First-principles data

Mg2Pt5Sb (space group Pbam), neutral Sb vacancy, 32-atom cell by HSE06 -> density of states within about 0.4 eV of the Fermi energy 0.217 states/eV per atom
orthorhombic InGd3O6 (space group #36), tin at the indium position (Sn_In), on 1 of 4 sublattice sites by r2SCAN (remark: doubtful) -> total spin magnetic moment of the cell 85 Bohr magnetons
DyCuOSe (space group P4/nmm), (101) surface, 3.5 Å film by r2SCAN (remark: not the ground state; doubtful: the cell isn't fully relaxed) -> calculated bandgap energy 0.00 eV
Heusler GaMnCo2 (space group #225), chromium at the cobalt position (Cr_Co), on 1 of 16 sublattice sites by MACE-MPA-0 (machine-learned potential) -> substitution energy E_sub 0.58 eV